Calculated properties

MACE-MPA-0 (machine-learned potential) run on Sn3Si3C2 (Pmm2) (remark: doubtful: it relaxed to a cell whose proportions differ from the given one's by over 8%) finished: cell volume per atom = 20 A^3/atom